First-principles data

PBEsol on HSE06 geometries gives the point defect Mn_Si in Si-I (charge 0, spin 3/2, about C3v symmetry, nucleus: Si with 4 Si at 2.33 to 2.36 Å, 3.96 Å from the atom with the most spin, mean of 3 alike) (remark: may be spin-contaminated) an integrated spin magnetization in the atom's Voronoi volume of 0.018 electrons.